Calculated properties

Within r2SCAN+rVV10//rev-vdW-DF2, the reaction Al(N(CH3)2)F2* → AlF2* + N(CH3)2* on Al/Ir-terminated IrAl(110) (remark: the same calculation in rev-vdW-DF2 missed its lab check) is found to have a reaction barrier measured from the adsorbed reactant of 0.91 eV and a transition-state level on the energy profile, with the gas-phase reactant as zero of -1.99 eV.
Within r2SCAN, an O atom (bonded to 2 In and 2 Ga; to 2 In and 1 Ga without the defect; 2.66 Å from the defect) at an O vacancy holding one H (charge -1; as H on metal; the missing O was bonded to 2 In, 1 Ga and 1 Zn; nearest metals In at 1.9 Å, Ga at 1.9 Å, Zn at 2.0 Å, In at 2.7 Å and Ga at 3.6 Å) in a-InGaZnO4 model prepared by cooling at 270 K/ps (remark: not checked against measurements; a learned potential made the glass; it may ionize in a larger cell; metals trap two of the electrons, and in HSE06 such forms are almost never as stable as charge +1; without the cell's charged background, about 0.2 eV higher per unit of positive charge; with the core hole its sign may differ) is found to have an initial-state O 1s binding energy relative to the average for oxygen in the defect-free film of 0.64 eV and an initial-state O 1s core-level shift (CLS) from the same atom's binding energy in the pristine structure of 0.17 eV.
the isolated neutral B–C diatomic system (ΔE = E_pair − ΣE_atom, lowest electronic state identified) was studied in scalar-relativistic CCSD(T) (remark: not checked against measurements), where its interatomic potential energy U(r) at r = 0.25 Å equals 506.6 eV, its interatomic potential energy U(r) at r = 0.3 Å equals 337.4 eV, its interatomic potential energy U(r) at r = 0.35 Å equals 234.3 eV, its interatomic potential energy U(r) at r = 0.4 Å equals 169.0 eV, its interatomic potential energy U(r) at r = 0.45 Å equals 126.1 eV and its interatomic potential energy U(r) at r = 0.5 Å equals 96.71 eV.
Within HSE06 on r2SCAN geometries, an O vacancy (charge +1; the missing O was bonded to 2 In and 1 Ga; nearest metals Ga at 1.6 Å, In at 2.0 Å, Zn at 3.2 Å, Zn at 3.3 Å and In at 3.3 Å) in amorphous multicomponent oxide with In, Ga and Zn cations in a mole ratio of 5:1:6 (remark: not checked against measurements; a learned potential made the glass; this form is never the stable one in HSE06) is found to have a standard deviation of the full EPR spectrum due to In, Ga and H hyperfine splittings of 170.0 mT, a square root of the second central moment of the full EPR spectrum due to In, Ga and H hyperfine interactions without the nucleus contributing most of 27.5 mT and a normalized participation ratio of the spin density (~160-atom cell) of 0.052.
Within RPBE on rescaled PBEsol geometries, cleavage through a sheet of Li on Co sites in the (0001) plane of Co in P63/mmc (4.78 Li per nm² or 1 per 4 primitive cells of the plane, neutral cell, cut between atomic planes 1.98 Å apart) (remark: not checked against measurements) is found to have a relaxed cleavage energy (sum over both faces) of 3.27 J/m2.
Within r2SCAN ΔSCF on r2SCAN+rVV10 geometries, a C atom (in a molecule with no bond to the surface; bonded to 3 H and C) of intact adsorbed Si(nPr)Cl3 on amorphous SiO2 with 4.1 OH groups/nm² (at a coverage of 0.69/nm²) (remark: not checked against measurements; one small patch, and a learned potential made the glass; the surface is metastable, as it has a lower form) is found to have a core-level C 1s binding-energy shift (relative to C bonded to 3 H and C in gaseous Si(nPr)Cl3) of -1.30 eV, an initial-state part of the C 1s shift (relative to C bonded to 3 H and C in gaseous Si(nPr)Cl3) of -0.31 eV and a final-state (screening) part of the C 1s shift (relative to C bonded to 3 H and C in gaseous Si(nPr)Cl3) of -0.99 eV.
Within rev-vdW-DF2 with spin-orbit coupling, a stack of WS2, MoS2 and WS2 (bottom to top) in AbA BcB AbA stacking (sites lettered from the bottom, anions in capitals, strained to a common lattice) (remark: not checked against measurements) is found to have a Γ-point valence band edge referenced to the upper vacuum level of -5.462 eV, a layer 1 contribution to the VBM (layers counted from the bottom) of 23 %, a layer 2 contribution to the VBM (layers counted from the bottom) of 55 %, a layer 3 contribution to the VBM (layers counted from the bottom) of 23 %, a conduction-band minimum (CBM) located 0.53 of the way from Γ to K, measured from the upper-surface vacuum level of -4.378 eV and a CBM weight on layer 1 from the bottom of 24 %.
Within harmonic transition-state theory on optB88-vdW//rev-vdW-DF2, the step with initial state cyclo[CCH(O)CHCHCHCH]* and final state CHCHCHCHCCHO* on Ir (211) (remark: the same calculation in rev-vdW-DF2 missed its lab check on barriers) is found to have a decadic logarithm of the forward rate coefficient in s⁻¹ at 200 °C of 8.8, a decadic logarithm of the forward rate coefficient in s⁻¹ at 300 °C of 9.7, a decadic logarithm of the forward rate coefficient in s⁻¹ at 400 °C of 10.4 and a log10 kb(300 °C) in s⁻¹, backward reaction of -0.3.
Within rev-vdW-DF2//r2SCAN+rVV10, the reaction [C2H5S]* + HfCp(NMe2)3 → NMe2* + [C2H5S]Hf(C5H5)(NMe2)2 (HfCp(NMe2)3 = (cyclopentadienyl)tris(dimethylamido)hafnium) at a full inhibitor layer of ethanethiol (bound by EtSH → C2H5S* + ½ H2; 6.1 per nm²), less one molecule per cell, on W(110) (clean surface) (1.48 nm² surface unit cell) (remark: not checked against measurements; from a constrained structure, not a true saddle) is found to have a ΔE‡ relative to the separated reactants of 1.98 eV and a barrier height measured from the adsorbed state of 2.32 eV.
gaseous B2H6 (name: diborane) was studied in ωB97M-V//ωB97X-D3(BJ) (remark: not checked against measurements; the ion is at best metastable), where its AEA with rearrangement upon electron attachment equals -0.23 eV and its vertical detachment energy of the rearranged negative ion equals 2.74 eV.
GaAs (F-43m) with Si on 3.12% of the As sites (6.9×10²⁰ cm⁻³) (periodic array of neutral dopants, at the undoped r2SCAN lattice, no spin-orbit coupling) was studied in TASK on r2SCAN geometries (remark: the same calculation in HSE06 missed its lab check), where its energy upshift ΔE of the fundamental absorption edge equals 0.383 eV, its optical m* for p-type carriers equals 0.397 m_e and its bare free-carrier plasmon energy equals 1.54 eV.
Within harmonic transition-state theory on rev-vdW-DF2, the surface reaction AlH(CH3)2* → Al(CH3)2* + H* on the Al-terminated γ-TiAl(110) surface (remark: this method missed its lab check on barriers; further bonds break past the saddle) is found to have a decadic logarithm of the forward rate coefficient in s⁻¹ at 200 °C of 13.0, a decadic logarithm of the forward rate coefficient in s⁻¹ at 300 °C of 13.0, a decadic logarithm of the forward rate coefficient in s⁻¹ at 400 °C of 13.0, a log10 of the site-normalized backward rate constant in s⁻¹ at unit coverages, 300 °C of 10.3 and a log10 of the reaction probability per incident gas molecule at 300 °C of 0.0.
the breakup of the free negative ion Rh(OH)⁻ into separated Rh and OH⁻ fragments was studied in ωB97M-V//ωB97X-D3(BJ) (remark: not checked against measurements; a ground state's spin is unsure; spin-contaminated; an atom's spin-orbit lowering may be too small), where its D(0 K) equals 2.44 eV.
ZrF4 + HCOOH → Zr(HCOO)F3 + HF (gas-phase protonolysis) was studied in PBE0-D3(BJ)//ωB97X-D3(BJ) (remark: the same calculation in ωB97M-V missed its lab check on transition metals' reaction enthalpies), where its heat of reaction ΔH at 298 K equals 18.1 kJ/mol.
Within HSE06, interstitial Si in beta-Si3N4 in P63/m (net spin 0 μB at charge 0 and 1 μB at charge -1) (remark: the spin is unsure; a lower electronic state was found; such values missed their lab check) is found to have an E_rel (q = 0, from the q = -1 geometry) of 1.26 eV and an E_rel (q = -1, from the q = 0 geometry) of 1.48 eV.
CH3CH2C* → CH3CHC* + H* on Rh(111) was studied in RPBE//rev-vdW-DF2, where its reaction barrier measured from the adsorbed reactant equals 0.95 eV.